Computed values

* one Ag atom on free-standing monolayer h-BN with a single B vacancy whose 3 rim atoms are replaced by O, where it lands: r2SCAN+rVV10 (remark: this method missed its lab check) distance from the sheet's mid-plane 2.28 Å
* Fe adatom on free-standing graphene with a F-passivated six-atom pore (one ring missing), one F on each of the 6 rim atoms, relaxed adsorption geometry: r2SCAN+rVV10 (remark: this method missed its lab check) distance from the sheet's mid-plane 1.90 Å
* single Nb adatom on a free-standing pristine GaSe monolayer, at its energetically most favourable site: r2SCAN+rVV10 distance from the sheet's mid-plane 0.00 Å, Bader charge of Nb 0.71 e, Hirshfeld moment of Nb 0.61 μB, net spin moment 1 μB, shortest Nb-Ga distance 2.59 Å, shortest Nb-Se distance 2.96 Å
* one Mo atom on suspended single-layer 1T-SnS₂ with a closest-spaced pair of V_S, one per face, relaxed adsorption geometry: r2SCAN+rVV10 (remark: this method missed its lab check) distance from the sheet's mid-plane 1.19 Å
* single Fe atom on freestanding pristine monolayer 1H-MoS₂, relaxed adsorption geometry: r2SCAN+rVV10 (remark: this method missed its lab check) distance from the sheet's mid-plane 2.50 Å
* one Cr atom on suspended single-layer 1T-TiS₂ with a closest-spaced pair of V_S, one per face, relaxed adsorption geometry: r2SCAN+rVV10 (remark: this method missed its lab check) distance from the sheet's mid-plane 2.02 Å
* Sb adatom on free-standing single-layer 1H-MoS₂ with a 21.8° tilt boundary of 5- and 7-fold rings containing S-S bonds, TS for passing through the sheet: r2SCAN+rVV10 distance from the sheet's mid-plane 0.71 Å, Bader charge of Sb 1.01 e, Hirshfeld moment of Sb 0.06 μB, net spin moment 1 μB, shortest Sb-S distance 2.36 Å, shortest Sb-Mo distance 2.70 Å
* one In atom on free-standing monolayer h-BN with a single B vacancy whose 3 rim atoms are replaced by O, TS for passing through the sheet: r2SCAN+rVV10 distance from the sheet's mid-plane 0.12 Å, Bader charge of In 0.92 e, Hirshfeld moment of In 0.41 μB, net spin moment 1 μB, shortest In-B distance 2.06 Å, shortest In-O distance 2.11 Å